Calculated properties

PBEsol predicts that Ag2Ga2GeO6 in No. 12 (at 3 GPa) has a cell parameter a of 5.051 Å, a b of 8.762 Å, a c of 6.241 Å, a mass per unit volume of 6.411 g/cm^3, a mean NN distance of 1.944 Å and a minimum first-shell coordination distance d_min of Ga of 1.959 Å.
r²SCAN gives LaPdZn2Al in No. 44 a cell parameter a of 4.169 Å, a b of 4.321 Å, a c of 10.94 Å, a mass per unit volume of 6.792 g/cm^3 and a mean NN distance of 2.675 Å.
r²SCAN gives Cs2LaBiSe4 in No. 10 a cell parameter a of 7.645 Å, a b of 4.421 Å, a c of 8.759 Å, a mass per unit volume of 5.451 g/cm^3, a mean NN distance of 3.157 Å and a conventional-cell β of 106.9 degrees.
r²SCAN predicts that In2Al3N5 in No. 166 has a cell parameter a of 3.031 Å, a c of 37.65 Å, a mass per unit volume of 6.331 g/cm^3 and a mean NN distance of 2.114 Å.
r²SCAN predicts that K6OPo2 in No. 164 has a cell parameter a of 7.670 Å, a c of 6.083 Å, a mass per unit volume of 3.582 g/cm^3 and a mean NN distance of 2.847 Å.
r²SCAN gives Pd5Sn in No. 12 a cell parameter a of 8.688 Å, a b of 4.041 Å, a c of 5.573 Å, a mass per unit volume of 11.54 g/cm^3, a mean NN distance of 2.773 Å and a conventional-cell β of 106.7 degrees.
r²SCAN predicts that Cd5HgSSe5 in No. 146 has a cell parameter a of 7.471 Å, a c of 21.12 Å, a mass per unit volume of 5.805 g/cm^3 and a mean NN distance of 2.611 Å.
r²SCAN gives Cd6SSe2Te3 in No. 156 a cell parameter a of 4.459 Å, a c of 21.85 Å, a mass per unit volume of 5.505 g/cm^3 and a mean NN distance of 2.687 Å.